crystal, symmetry, system, method, mean transverse strain [%]
trigonal Mo3 Se6 Te2 W1, "P3m1, trigonal", uniaxially strained by +2% along [1-100], rev-vdW-DF2, -0.388
rhombohedral C2 Cr1 Ti1, "R-3m, rhombohedral", uniaxially strained by -1.2% along [0001], DFT (PBEsol), 0.295